When Be4 Pd3 Rh1 (Im3̄m, no. 229) is calculated with r²SCAN, the density ρ is 8.72 g/cm3, the cohesive energy of the solid is 4.77 eV atom⁻¹ and the Fermi-level density of states is 0.132 per eV per atom. When Al1 B1 Na2 S4 (P2/c, no. 13) is calculated with HSE06, the calculated direct band gap is 3.94 eV. We ran r²SCAN on Ba2 O6 Pt1 Ti1 (Fm3̄m, no. 225) and found that its average electron effective mass is 0.41 mₑ. We ran a learned potential, quasi-harmonic to first order, on a structure that the potential relaxed and DFT didn't on P4 Y1 Zr3 (Pm3̄m, no. 221) and found that its average linear thermal expansion coefficient at room temperature (machine-learning potential) is 8.3 ppm/°C, its average coefficient of linear thermal expansion between 300 and 1000 K from a machine-learned interatomic potential is 9.0 ppm/°C, its Grüneisen parameter γ at room temperature (MLIP) is 1.70, its (∂P/∂T)_V at room temperature from a machine-learned interatomic potential is 3.28 MPa/K, its linear thermal expansion coefficient along the a axis at room temperature from a machine-learning potential is 8.3 ppm/°C and its MLIP-predicted axial thermal expansion coefficient αb at room temperature is 8.3 ppm/°C.